DFT results

Formula  Space group  System  Functional  Remark  Isotropic ¹⁷⁷Hf hyperfine coupling a [MHz]  Axial ¹⁷⁷Hf hyperfine coupling b (A∥ = a + 2b) [MHz]
monoclinic HfO2  P21/c  La on Hf's site next to Ta on Hf's site, charge +1, spin 1/2, about C1 symmetry, nucleus: Hf with 7 O at 2.02 to 2.23 Å, 3.12 Å from the atom with the most spin  PBEsol on HSE06 geometries  the isotropic part lacks core polarization  -7.11  -0.28